Simulation summary

GGA-PBEsol predicts that rhombohedral Zr2Ta3Cr in R-3m has a formation energy of 0.04 eV/atom.